Computed values

According to ωB97M-V/SMD//B3LYP-D4 with 12 explicit outer waters and a learned potential's vibrations, the aqueous conversion of [Ti(C3H2O4)(H2O)4]⁺ (octahedral, doublet, ligand bound by 2 carboxyl O) to [Ti(C3H3O4)(OH)(H2O)4]⁺ (octahedral, doublet, ligand bound by 1 carboxyl O, protonated at carboxyl O) (balanced by liquid water; ligand, in any protonation state: malonate) (remark: not checked against measurements; unsure by about 10 kJ/mol) has a standard Gibbs energy change at 25 °C of 11.0 kJ/mol. At the PBE0-D3(BJ)/SMD//B3LYP-D4 with no outer waters level, the aqueous conversion of [Ba(C6H5O7)(OH)(H2O)6]²⁻ (distorted bicapped square antiprismatic, singlet, ligand bound by 1 alcohol OH and 2 carboxyl O, protonated at coordinated alcohol O) to [Ba(C6H5O7)(OH)(H2O)5]²⁻ (dodecahedral, singlet, ligand bound by 2 carboxyl O, protonated at alcohol O) (balanced by liquid water; ligand, in any protonation state: citrate) (remark: not checked against measurements) shows a standard Gibbs energy change at 25 °C of 8.0 kJ/mol. At the PBE0-D3(BJ)/SMD//B3LYP-D4 with no outer waters level, the aqueous conversion of [VO(C2H3O2)(H2O)4]⁺ (distorted octahedral, doublet, ligand bound by 1 carboxyl O) to [VO(C2H3O2)(H2O)3]⁺ (square pyramidal, doublet, ligand bound by 1 carboxyl O) (balanced by liquid water; ligand, in any protonation state: acetate) (remark: not checked against measurements) shows a standard Gibbs energy change at 25 °C of 4.0 kJ/mol. According to ωB97M-V/SMD//B3LYP-D4 with no outer waters, the aqueous conversion of [Zr(HPO4)2(OH)(H2O)2]⁻ (pentagonal bipyramidal, singlet, ligand bound by 4 phosphoryl O, protonated at phosphoryl O ×2) to [Zr(HPO4)2(OH)(H2O)3]⁻ (pentagonal bipyramidal, singlet, ligand bound by 3 phosphoryl O, protonated at phosphoryl O ×2) (balanced by liquid water; ligand, in any protonation state: phosphate) (remark: not checked against measurements) has a standard Gibbs energy change at 25 °C of 6.7 kJ/mol. According to LC-ωPBE-D3(BJ)/SMD//B3LYP-D4 with no outer waters, the aqueous conversion of [Hf(C6H4O2)2(H2O)3] (distorted pentagonal bipyramidal, singlet, ligand bound by 4 phenolic O) to [Hf(C6H4O2)(C6H5O2)(OH)(H2O)3] (pentagonal bipyramidal, singlet, ligand bound by 3 phenolic O, protonated at phenolic O) (balanced by liquid water; ligand, in any protonation state: catecholate) (remark: not checked against measurements) has a standard Gibbs energy change at 25 °C of 12.7 kJ/mol. At the ωB97M-V/SMD//B3LYP-D4 with no outer waters level, the aqueous conversion of [Y(C3H3O4)(H2O)7]²⁺ (square antiprismatic, singlet, ligand bound by 1 carboxyl O, protonated at carboxyl O) to [Y(C3H3O4)(H2O)6]²⁺ (capped octahedral, singlet, ligand bound by 1 carboxyl O, protonated at carboxyl O) (balanced by liquid water; ligand, in any protonation state: malonate) (remark: not checked against measurements) shows a standard Gibbs energy change at 25 °C of 12.1 kJ/mol. According to LC-ωPBE-D3(BJ)/SMD//B3LYP-D4 with no outer waters, the aqueous conversion of [Y(C2HO4)(H2O)6]²⁺ (square antiprismatic, singlet, ligand bound by 2 carboxyl O, protonated at carboxyl O) to [Y(C2HO4)(H2O)7]²⁺ (dodecahedral, singlet, ligand bound by 1 carboxyl O, protonated at carboxyl O) (balanced by liquid water; ligand, in any protonation state: oxalate) (remark: not checked against measurements) has a standard Gibbs energy change at 25 °C of 24.5 kJ/mol. According to ωB97M-V/SMD//B3LYP-D4 with no outer waters, the aqueous conversion of [Zr(C6H5O)(OH)3(H2O)2] (distorted octahedral, singlet, ligand bound by 1 phenolic O) to [Zr(C6H5O)(OH)3(H2O)] (trigonal bipyramidal, singlet, ligand bound by 1 phenolic O) (balanced by liquid water; ligand, in any protonation state: phenolate) (remark: not checked against measurements) has a standard Gibbs energy change at 25 °C of 20.3 kJ/mol.